First-principles data

When PbGe3Si14C2 (No. 6) is calculated with PBEsol, the heat of formation is 0.29 eV per atom. We ran LDA on an atomically thin sheet of NbWS3Se (No. 11) (1L) (remark: doubtful: it includes the strain energy of another functional's geometry) and found that its heat of formation is -0.99 eV per atom. We ran HSE06 on Sn6B3O9BrCl2 (No. 146) and found that its heat of formation is -1.66 eV per atom. We ran r2SCAN+D3(BJ) on a sheet of ZrSn4S10 (C2/m) (1 layer) and found that its heat of formation is -0.76 eV per atom. We ran SevenNet-l3i5 (machine-learned potential) on Cd2HgTe3 (Imm2) and found that its heat of formation is -0.37 eV per atom. We ran r²SCAN on TaNb4Ru5 (No. 83) and found that its heat of formation is -0.29 eV per atom. We ran PBEsol on Fe2Rh8Zn2SnPb3 (I4/mmm) and found that its heat of formation is -0.12 eV per atom. We ran HSE06 on hafnium(III) nitride (No. 194) (remark: doubtful: it includes the strain energy of another functional's geometry) and found that its heat of formation is -1.75 eV per atom. Measurements on HfN (NaCl type, Fm-3m) find a formation enthalpy of -369.4 kJ/mol. When La4AsTe3 (No. 166) is calculated with PBEsol, the heat of formation is -1.62 eV per atom. We ran MACE-MPA-0 (machine-learned potential) on Sc4InAl2N7 (No. 166) and found that its heat of formation is -1.35 eV per atom. When Mg4Pt2InAl (No. 187) is calculated with SG4 (remark: doubtful: it includes the strain energy of another functional's geometry), the heat of formation is -0.57 eV per atom. When UPdSn (No. 194) is calculated with PBEsol+D3(BJ) (remark: doubtful: it includes the strain energy of another functional's geometry), the heat of formation is -0.36 eV per atom.